DFT results

Al4As6GaIn (P2), Sn-on-As substitution (SnAs) (next to 4 Al), 1 in every 12 substituted by r2SCAN meta-GGA => lattice constant a 5.757 Å, lattice constant b 5.762 Å, lattice constant c 9.232 Å, mean distance from the doped site to its 4 nearest neighbours 2.628 Å, change in volume per atom 2.413 %
monoclinic NaOH (P21/m) by DFT (PBEsol) => lattice constant a 3.407 Å, lattice constant b 3.371 Å, lattice constant c 5.655 Å
W2MoGeSi5 (Cm) by DFT (PBEsol) => lattice constant a 12.05 Å, lattice constant b 4.556 Å, lattice constant c 4.553 Å, density 9.156 g/cm³, mean distance to the nearest neighbour 2.593 Å, β of the conventional cell 100.9 °
ordered Sn0.5Ge0.5Sb2Se4 (Cm) by PBE+D3(BJ) => lattice constant a 26.02 Å, lattice constant b 4.029 Å, lattice constant c 6.981 Å, density 5.970 g/cm³, mean distance to the nearest neighbour 2.783 Å, β of the conventional cell 95.12 °
Zr3N2O3 (Cmc21), C substituting for N (4-fold site), 25% C by DFT (PBE) => lattice constant a 4.037 Å, lattice constant b 10.78 Å, lattice constant c 10.84 Å, mean distance from the doped site to its 4 nearest neighbours 2.223 Å, change in volume per atom 1.255 %
ordered Cd0.6Hg0.4Te (R3m), Ga-on-Cd substitution (GaCd) (site 3 of 3), with 11.1% gallium by DFT (PBE) => lattice constant a 4.710 Å, lattice constant c 56.91 Å, mean distance from the doped site to its 4 nearest neighbours 2.773 Å, change in volume per atom -0.249 %
Fe2Si (Fmmm) by DFT (PBEsol) => lattice constant a 3.762 Å, lattice constant b 3.764 Å, lattice constant c 8.799 Å, density 7.451 g/cm³, mean distance to the nearest neighbour 2.356 Å, mean distance from Fe to its 14 nearest neighbours 2.548 Å [measured: Fe2Si (phase not stated): density 7 g/cm³]
H2LiN (P4_2/ncm), Mn-on-Li substitution (MnLi), with 25% manganese by PBE+D3(BJ) => lattice constant a 3.653 Å, lattice constant c 9.336 Å, mean distance from the doped site to its 8 nearest neighbours 2.339 Å, change in volume per atom 11.85 %